monoclinic Mn3FeCoPd2Ni [C2/m, No. 12] by HISS (remark: doubtful: it includes the strain energy of another functional's geometry) → energy of mixing ΔE_mix (reference states: Fe4CoPd2Ni and Mn4CoPd2Ni, both in space group I4/mmm) -46.22 meV atom⁻¹
MnFe3CoPd2Ni [C2/m] by HISS (remark: doubtful: it includes the strain energy of another functional's geometry) → energy of mixing ΔE_mix (reference states: Fe4CoPd2Ni and Mn4CoPd2Ni, both in space group I4/mmm) 3.469 meV atom⁻¹